Simulation summary

Na<sub>3</sub>RbCs<sub>2</sub>As<sub>2</sub> (R-3m, No. 166) / N12-SX (remark: doubtful: the cell and its end members may not have kept one structure) / excess enthalpy over a mechanical mixture of R-3m Cs<sub>3</sub>Na<sub>3</sub>As<sub>2</sub> and R-3m Rb<sub>3</sub>Na<sub>3</sub>As<sub>2</sub> 17.88 meV atom⁻¹